TiNbN₂ (R3m) by PET-OMAD-S (machine-learned potential) => GH 46.66 GPa, VRH Young's modulus 130.6 GPa, single-crystal elastic constant C11 272.5 GPa, single-crystal elastic constant C12 181.8 GPa, single-crystal elastic constant C13 180.0 GPa, single-crystal elastic constant C33 323.9 GPa
1T-SnSe₂ by optB88-vdW (remark: without LO-TO splitting) => maximum zone-center phonon frequency (no LO-TO splitting) 226 cm⁻¹
LiInO (P4/mmm), -2.25% biaxial strain in the (001) plane, other dimensions held by DFT-PBEsol => lowest Γ-point phonon frequency excluding acoustic modes (imaginary reported as negative) 85.85 cm⁻¹
SbNbBi2I2 (P-6m2) by PBE+D3(BJ) => DOS near EF (about ±0.2 eV) 0.716 states/eV per atom